{"formula": "germanium (Ge)", "case": "(N_Ge + Ga_Ge) complex, at the measured lattice, charge -1, spin 1/2, about C3v symmetry, nucleus: Ge with 4 Ge at 2.45 to 2.46 Å, 8.27 Å from the atom with the most spin, mean of 6 alike", "xc": "DD-PBE0 on HSE06 geometries", "remark": "the cell is far too small for this state; sensitive to the k-mesh; the isotropic part lacks core polarization", "⁷³Ge isotropic HF parameter a [MHz]": -13.2, "⁷³Ge dipolar hyperfine constant T (A∥ = a_iso + 2T) [MHz]": -0.25}